DFT results

- V$_3$AsN [Cmcm]: PBEsol density of states within about 0.4 eV of the Fermi energy 0.914 states/eV per atom